DFT results

Crystal; System; Functional; Remark; Result
amorphous oxide with a metal composition of In:Ga:Zn = 5:1:6; "O atom (bonded to 3 In and 1 Zn; 3.36 Å from the defect) at an O vacancy (charge +2; the missing O was bonded to 1 In and 3 Zn; nearest metals Zn at 2.0 Å, In at 2.3 Å, Zn at 2.4 Å, Zn at 2.5 Å and In at 3.6 Å)"; r2SCAN meta-GGA; "not checked against measurements; a learned potential made the glass; without the cell's charged background, about 0.2 eV higher per unit of positive charge; with the core hole its sign may differ"; "O 1s binding energy shift without final-state effects, relative to the O average in the defect-free film 0.36 eV; initial-state O 1s core-level shift (CLS) from the same atom's binding energy in the pristine structure 0.22 eV"
amorphous HfO2 with 6.7 OH per nm²; reaction O-H* + Ru(EtCp)(NC4H4) → O-Ru(EtCp)* + pyrrole (Ru(EtCp)(NC4H4) = (ethylcyclopentadienyl)(pyrrolyl)ruthenium), 1.19 nm² cell; r2SCAN+rVV10; one patch of a glass that a learned potential made; "minimum possible magnitude of the transition state's imaginary frequency 52 cm^-1; zero-point energy correction to the transition-state energy relative to the separated reactants 0.03 eV"
amorphous Al2O3 with 7.2 OH per nm²; "reaction O-[C3H9Si]* + Hf(NMe2)4 → O-Hf(NMe2)3* + [C3H9Si]NMe2 (Hf(NMe2)4 = tetrakis(dimethylamido)hafnium) at a full inhibitor layer of (dimethylamino)trimethylsilane (bound by SiMe3(NMe2) + H* → SiC3H9* + C2H7N; 2.7 per nm²), 1.11 nm² cell, gas at 10 Pa"; transition-state theory on optB88-vdW//r2SCAN+rVV10; "not checked against measurements; from a constrained structure, not a true saddle; one patch of a glass that a learned potential made; the slab has a lower form; the true top may be higher; with estimated vibrations"; "log₁₀ of the net reaction rate per surface site (s⁻¹) at 150 °C, side reactions ignored -21.4; log₁₀ of the net reaction rate per surface site (s⁻¹) at 250 °C, side reactions ignored -18.3; log₁₀ of the net reaction rate per surface site (s⁻¹) at 350 °C, side reactions ignored -16.2"
clean W(110) surface; "reaction Mo(NtBu)2(NMe2)2 → Mo(NtBu)2(NMe2)* + NMe2* (Mo(NtBu)2(NMe2)2 = bis(tert-butylimido)bis(dimethylamido)molybdenum) at a full inhibitor layer of acetic acid (bound by AcOH → C2H3O2* + ½ H2; 7.4 per nm²), less one molecule per cell,, supercell area 1.48 nm², p_gas = 10 Pa"; transition-state theory on rev-vdW-DF2//r2SCAN+rVV10; "not checked against measurements; from a constrained structure, not a true saddle; the final products' energy is unknown; the inhibitors move aside, over an unknown barrier; with estimated vibrations"; "log₁₀ of the net reaction rate per surface site (s⁻¹) at 150 °C, side reactions ignored -57.5; log₁₀ of the net reaction rate per surface site (s⁻¹) at 250 °C, side reactions ignored -47.8; log₁₀ of the net reaction rate per surface site (s⁻¹) at 350 °C, side reactions ignored -41.2"
the reaction CH2CHCHC* → CHCHCHC* + H* on Al/Ni-terminated NiAl(110); -; optB88-vdW//rev-vdW-DF2; not checked against measurements; energy change of the surface reaction, each species adsorbed on its own 0.08 eV
first transition state in the aqueous cleavage of the Si-O bond of Si(CH2NH2)(OH)2-OSiH3 (a cluster model of a low-k film or a silane's monolayer) by acid hydrolysis with H3O⁺; "3 further explicit waters, etchant at 1 mol/L, associative path; at this point: Si-O forms and 2 H transfers"; ωB97M-V/SMD//B3LYP-D4; -; "Si–O(leaving group) Wiberg bond index 0.55; IAO partial charge of the central Si 1.77 e; charge of the departing O atom in the intrinsic atomic orbital basis -1.04 e; bond order (Wiberg) of the nascent Si–O bond 0.51"
(101) surface of α-cristobalite SiO2 with a single-silanol density of 4.9 nm⁻²; "etch step (*NH)(*O)2SiF + H2O(g) → (*NH)(*O)SiF(OH) + *OH (H2O breaking the Si-O back bond; NH in place of one of the site's O neighbours), 1.63 nm² slab model"; r2SCAN+rVV10; charges from the smooth valence density; "total Bader charge of the gas-derived atoms at the transition state -0.06 e; sum of the Bader charges of the atoms from the gas phase (products adsorbed) -0.10 e"
amorphous oxide with a metal composition of In:Ga:Zn = 1:1:4; Zn atom (bonded to 4 O at 1.92 to 2.00 Å), undefected host, quenched structure no. 4; HSE06 on r2SCAN geometries; "such values missed their lab check; a learned potential made the glass"; ⁶⁷Zn NMR quadrupolar coupling parameter C_Q -14.8 MHz